DFT results

- GeSnSSe (Cm): GGA-PBEsol (remark: doubtful) static permittivity 54.1